Simulation summary

- Sc₂Pt₃Cu₂ [C2/m, no. 12]: DFT (r2SCAN) scandium 3d occupation number per atom 1.8, occupied Sc 3d band centre relative to EF -3.03 eV, platinum 5d occupation number per atom 9.1, occupied Pt 5d band centre relative to EF -3.51 eV, copper 3d occupation number per atom 9.8, occupied Cu 3d band centre relative to EF -2.67 eV
- NaBi2MnO6 [R3]: r²SCAN+U Mn–O nearest-neighbor distance 1.90 Å, Na–O nearest-neighbor distance 2.22 Å, Bi–O nearest-neighbor distance 2.27 Å